DFT results

Cs₂LiAlAs₂ (space group Cmce), (010) slab | r2SCAN+rVV10 | semilocal electron affinity -0.08 eV | semilocal ionisation energy 1.47 eV